First-principles data

[AM05] rhombohedral Ge1 O6 Sn1 Zn2 [R3, No. 146]: theoretical minimum direct band gap = 1.187 eV
[PBE+D3(BJ)] hexagonal Al1 B1 N1 P1 [P6̄m2, No. 187]: theoretical minimum direct band gap = 0.912 eV